am-InGaZnO$_4$, O atom (bonded to 1 In, 1 Ga and 1 Zn; 3.16 Å from the defect) at an O vacancy holding one H (charge -1; as H on metal; the missing O was bonded to 2 In and 2 Zn; nearest metals In at 2.0 Å, Zn at 2.0 Å, In at 2.5 Å, Zn at 2.8 Å and Ga at 3.6 Å)
functional: LAK on r²SCAN geometries
remark: such values missed their lab check; a learned potential made the glass; it may ionize in a larger cell; metals trap two of the electrons, and in HSE06 such forms are almost never as stable as charge +1
quadrupole coupling C_Q of ¹⁷O: 4.48 MHz

reaction cyclo[CH(SiCl)CHCHCHCH]* → cyclo[CH(Si)CHCHCHCH]* + Cl* on Si-terminated ZrSi2(021) (axes c < a < b)
functional: harmonic transition-state theory on r²SCAN+rVV10//rev-vdW-DF2
remark: the same calculation in rev-vdW-DF2 missed its lab check on barriers
log10 of the forward rate constant in s⁻¹ (200 °C): 8.1
log10 of the forward rate constant in s⁻¹ (300 °C): 9.2
log10 of the forward rate constant in s⁻¹ (400 °C): 10.0
log10 of the backward rate constant in s⁻¹ (300 °C, per site at unit coverages): 1.1

MgCl2(10-14), reaction Mg* + DME(g) → Mg(DME)* (DME = 1,2-dimethoxyethane) at a top Mg atom (originally bonded to 5 Cl), 1.56 nm² cell
functional: RPBE//r²SCAN+rVV10
remark: not checked against measurements
reaction energy of the ligand's uptake: -0.22 eV

hydroxylated monoclinic ZrO2(-111), with 4.5 bridging OH per nm², reaction Ru(tmm)(CO)3 → Ru(tmm)(CO)2* + CO (Ru(tmm)(CO)3 = tricarbonyl(trimethylenemethane)ruthenium) at a full inhibitor layer of aniline (bound by aniline + OH* → C6H6N* + H2O; 2.3 per nm²), less one molecule per cell,, 1.33 nm² cell
functional: HSE06-D3(BJ)//r²SCAN+rVV10
remark: not checked against measurements
reaction energy (from the separated reactants to the adsorbed products): 0.07 eV
reaction energy (from the separated reactants to the separated products): -0.04 eV

Ti-on-Hf substitutional defect near the amorphous HfO$_2$/amorphous SiO$_2$ heterointerface, 0.4 Å into the amorphous HfO2 from interface 2, at a site bonded to 7 O
functional: hybrid DFT (HSE06)
remark: one site in one model; the glass itself may hold the carrier; includes a wider rearrangement of the stack; not converged with the cell's size; this method missed its lab check
transition level above valence band of amorphous SiO2 (-3/-4): 5.67 eV
transition level below conduction band of amorphous SiO2 (-3/-4): 1.80 eV

W in Im-3m, in uniaxial strain normal to (110), lateral lattice held
functional: RPBE
remark: not checked against measurements; in r2SCAN an instability sets in before the peak
ideal strength in uniaxial strain (first peak of the true stress): 50.0 GPa
engineering tensile strain at the peak stress: 27 %

gas-phase reaction SnMe3Et → SnMe2Et + Me
functional: a collision-limit estimate on ωB97M(2)//PBE0-D3(BJ)
remark: not checked against measurements
log10 of an upper bound on the high-pressure rate constant in s⁻¹ (200 °C): -14.6
log10 of an upper bound on the high-pressure rate constant in s⁻¹ (300 °C): -8.8
log10 of an upper bound on the high-pressure rate constant in s⁻¹ (400 °C): -4.8

Mn2(CO)10 adsorbed on hydroxylated α-Al2O3(0001), with 15.3 bridging OH per nm², coverage 0.73 per nm², intact
functional: r²SCAN+rVV10
remark: not checked against measurements
adsorption energy (negative if bound): -0.63 eV

amorphous phase of In-Ga-Zn-O with 3:1:2 cation stoichiometry, O atom (bonded to 3 In and 1 Zn; 2.76 Å from the defect) at interstitial H (charge -1; as H on metal; nearest metals In at 1.8 Å, In at 2.1 Å, Zn at 2.6 Å, Ga at 3.1 Å and In at 3.2 Å)
functional: DFT (r2SCAN)
remark: not checked against measurements; a learned potential made the glass; usually not the lowest form at this charge; without the cell's charged background, about 0.2 eV higher per unit of positive charge; with the core hole its sign may differ
initial-state O 1s binding-energy shift (relative to its element's mean in the defect-free film): 0.11 eV
initial-state O 1s binding-energy shift (relative to the same atom without the defect): 0.25 eV

amorphous phase of In-Ga-Zn-O with 5:1:6 cation stoichiometry, In atom (neighbours O at 2.07, 2.15, 2.19, 2.19, 2.20 and 2.48 Å; nearest metal Zn at 2.91 Å; 5.59 Å from the defect) at an O vacancy holding one H (charge 0; as H on metal; the missing O was bonded to 2 In and 2 Zn; nearest metals In at 2.0 Å, Zn at 2.0 Å, In at 2.2 Å, Zn at 2.7 Å and Ga at 3.6 Å)
functional: HSE06 on r²SCAN geometries
remark: not checked against measurements; a learned potential made the glass; this method's Ga and In couplings were 30 to 70% too small in two measured radicals; the isotropic part lacks core polarization; this form is never the stable one in HSE06
isotropic ¹¹⁵In hyperfine coupling: 43.7 MHz
principal ¹¹⁵In hyperfine value (smallest in size): 40.6 MHz
principal ¹¹⁵In hyperfine value (middle in size): 40.9 MHz
principal ¹¹⁵In hyperfine value (largest in size): 49.7 MHz

TiI₄ on clean CoSi₂(111) with a Si-Co-Si trilayer termination, coverage 0.91 per nm², intact
functional: rev-vdW-DF2
remark: not checked against measurements; partly dissociated, with a bond stretched by over 18%; at best metastable, as a reacted form is lower in r2SCAN+rVV10
adsorption energy (negative if bound): -2.02 eV

Ta on the Ga site at the 180° domain boundary on the (10$\bar{1}$0) plane in wurtzite GaN, the zigzag inversion boundary IDB*, charge +2, one defect per 99 Å² of wall
functional: LDA on r²SCAN+rVV10 geometries
remark: not checked against measurements; uncorrected for its images' field, which can attract the wall
binding energy to the wall (positive if they attract): 0.204 eV
size of its energy difference between the two domains: 0.000 eV

amorphous phase of In-Ga-Zn-O with 1:1:4 cation stoichiometry, In atom (bonded to 6 O; 3.50 Å from the defect) at interstitial H (charge -1; as H on metal; nearest metals Zn at 1.7 Å, In at 1.8 Å, Zn at 2.6 Å, Ga at 3.2 Å and Zn at 3.2 Å)
functional: DFT (r2SCAN)
remark: such values missed their lab check, which had only other elements; a learned potential made the glass; usually not the lowest form at this charge
quadrupole coupling C_Q of ¹¹⁵In: -346 MHz
field-gradient asymmetry η: 0.57

silicon solute at the Σ11[1$\bar{1}$0](113) symmetrical tilt grain boundary in face-centered cubic copper, substituting on the most compressed Cu site, one solute atom per 0.85 nm²
functional: DFT (r2SCAN)
remark: this method missed its lab check
segregation energy from a substitutional site in bulk Cu (negative if bound): 0.00 eV

gaseous TiCl2(OH), name: dichloro(hydroxo)titanium
functional: ωB97M-V//ωB97X-D3(BJ)
remark: a structure keeps a stray imaginary mode
Ti 3d share of the extra electron's orbital in the relaxed anion: 85 %
Cl 3p share of the extra electron's orbital in the relaxed anion: 9 %
share of the extra electron's orbital in the relaxed anion that lies outside the free atoms' occupied shells: 6 %
root-mean-square radius of the extra electron's orbital in the relaxed anion: 1.2 Å

beta-PdBi$_2$, r2SCAN structure
functional: r²SCAN + spin-orbit coupling + Boltzmann transport with a constant mean free path
remark: the same calculation in r2SCAN missed its lab check; without dispersion, so weakly bound layers or chains may lie too far apart; the lattice has imaginary phonons at 295 K in one or more functionals
ordinary weak-field Hall coefficient at 295 K (negative if electron-like) (field along a): -5.86 ×10⁻¹⁰ m³/C
ordinary weak-field Hall coefficient at 295 K (negative if electron-like) (field along c): -4.44 ×10⁻¹⁰ m³/C
ordinary weak-field Hall coefficient at 295 K (negative if electron-like) (averaged over directions): -5.39 ×10⁻¹⁰ m³/C

bare Mo(110), reaction C6H9* + H2O → hexyne + OH* at a full inhibitor layer of 3-hexyne (bound by hexyne → C6H9* + ½ H2; 3.3 per nm²), 1.54 nm² cell
functional: r²SCAN+rVV10
H-C distance at the transition state (a bond that the reaction forms): 1.49 Å
O-H distance at the transition state (a bond that the reaction breaks): 1.21 Å
C-Mo distance at the transition state (a bond that the reaction breaks, shortest of 8): 2.16 Å
C-Mo distance at the transition state (a bond that the reaction breaks, longest of 8): 3.55 Å
lower bound on the transition state's imaginary frequency: 1386 cm-1
zero-point correction to the transition-state energy (relative to the separated reactants): -0.02 eV

an isolated pair of neutral Fe and I atoms, lowest electronic state found, relative to the separate atoms
functional: scalar-relativistic PBE0
remark: not checked against measurements
interaction energy (1.3 Å apart): 43.92 eV
interaction energy (1.4 Å apart): 27.82 eV
interaction energy (1.5 Å apart): 17.26 eV
interaction energy (1.6 Å apart): 10.26 eV
interaction energy (1.8 Å apart): 2.457 eV
interaction energy (2 Å apart): -0.930 eV

amorphous oxide of In and Ga in the atomic ratio 2:1, O atom (bonded to 4 In at 2.08 to 2.55 Å), defect-free, quenched sample 1
functional: DFT (r2SCAN)
remark: such values missed their lab check; a learned potential made the glass
quadrupole coupling C_Q of ¹⁷O: -1.47 MHz
field-gradient asymmetry η: 0.82

Si-terminated (111) surface of fluorite NiSi$_2$ after random deposition of 8.0 H atoms/nm² and annealing, mean of 2 samples, cut with its top layer 0.78 Å above the next (Ni) layer, 151 Å² surface cell
functional: LAK + Boltzmann transport
remark: the same calculation in r2SCAN missed its lab check on pure metals
diffuseness 1 - p of electron scattering (share of drift momentum lost, 0 if specular): 0.633
added resistivity times thickness per surface of a thick film: 19.83 μΩ cm nm

bare MgO(100), surface Mg atom (bonded to 5 O, and to O of the adsorbate; 0.1 Å above the adsorbate-free surface's top heavy atom; one of 2 alike) beside intact adsorbed CO2, coverage 0.71 per nm²
functional: r²SCAN+rVV10
shortest bond length Mg-O: 2.02 Å
longest bond length Mg-O: 2.23 Å
bond length Mg-O (to the adsorbate): 2.14 Å

hydroxylated (101) face of α-cristobalite (SiO$_2$) bearing 4.9 Q³ silanols per nm², etch step (*O)2SiF2 + FNO(g) → (*O)SiF3 + *ONO (FNO breaking the Si-O back bond; once the site has reacted with 1 HF), 1.63 nm² cell
functional: transition-state theory on HSE06-D3(BJ)//r²SCAN+rVV10 with a ωB97M-V cluster correction
remark: r2SCAN+rVV10 missed its lab check on barriers; a lower path may exist
log10 of the rate of crossing the barrier in s⁻¹ (from the gas at 1 Torr, per free site, 25 °C): -3.3
log10 of the rate of crossing the barrier in s⁻¹ (from the gas at 1 Torr, per free site, 250 °C): -1.4
log10 of the rate of crossing the barrier in s⁻¹ (from the gas at 1 Torr, per free site, 600 °C): -0.2
log10 of the rate constant of crossing the barrier in s⁻¹ (from the adsorbed state, 25 °C): 1.0
log10 of the rate constant of crossing the barrier in s⁻¹ (from the adsorbed state, 250 °C): 5.5
log10 of the rate constant of crossing the barrier in s⁻¹ (from the adsorbed state, 600 °C): 7.9

gaseous Ti(SH)⁻, triplet, anion of: (sulfanyl)titanium
functional: ωB97X-D3(BJ)
Ti-S distance: 2.449 Å

surface reaction Ta(NH$_3$)I$_5$(a) → Ta(NH$_3$)I$_4$(a) + I(a) on the N termination of ε-TaN(10$\bar{1}$1)
functional: r²SCAN+rVV10//rev-vdW-DF2
remark: this method puts whole depositions too far uphill
reaction energy (each species adsorbed separately): -3.41 eV

gaseous SeHCl, name: chlorohydridoselenium
functional: ωB97M-V//ωB97X-D3(BJ)
remark: not checked against measurements
vertical ionization energy: 9.53 eV
adiabatic ionization energy: 9.44 eV
vertical electron affinity: 0.29 eV
anion vertical detachment energy: 3.14 eV

β-Ga2O3 in C2/m, Ce on Ga's site, on the 4i site with 6 O neighbours at a mean 2.00 Å
functional: DFT (r2SCAN)
Bader charge of the Ce atom (defect charge +1): 2.41 e

Ir(111) clean surface, reaction Ta(NMe2)5 → Ta(NMe2)4* + NMe2* (dissociative adsorption), 1.02 nm² cell
functional: r²SCAN+rVV10
remark: not checked against measurements
adsorption energy before reaction (negative if bound): -2.15 eV
reaction energy (from the separated reactants to the product): -2.89 eV
reaction energy (from the separated reactants to the product, at the best site found): -3.23 eV

Nb$_2$CAs MAX phase in No. 194
functional: DFT (r2SCAN)
lattice constant a: 3.343 Å
lattice constant c: 11.884 Å
experiment: a = 3.31, c = 11.9 Å (MAX phase)

InAs in P63mc, I1 stacking fault on (0001), repeated every 53 Å
functional: TASK on r²SCAN geometries
remark: not checked against measurements
theoretical band gap without the fault: 0.740 eV

pair of neutral Fe and Ir atoms in vacuum, lowest electronic state found, relative to the separate atoms
functional: scalar-relativistic r²SCAN
remark: not checked against measurements
interaction energy (0.3 Å apart): 10919.9 eV
interaction energy (0.35 Å apart): 7222.1 eV
interaction energy (0.4 Å apart): 4883.2 eV
interaction energy (0.45 Å apart): 3411.9 eV
interaction energy (0.5 Å apart): 2450.7 eV
interaction energy (0.6 Å apart): 1320.2 eV

Ru$_2$Si in No. 62
functional: DFT (PBEsol)
remark: not checked against measurements
ballistic conductance per area (across the (111) plane): 0.633 ×10¹⁵ S/m²
ballistic conductance per area (mean over all planes): 0.604 ×10¹⁵ S/m²

Al(331) surface in No. 225, unreconstructed, vicinal to (111)
functional: DFT (PBEsol)
remark: not checked against measurements
surface energy: 1.13 J/m2
experiment: Al (Fm-3m): mean surface energy = 1.08 J/m² (solid at melting point)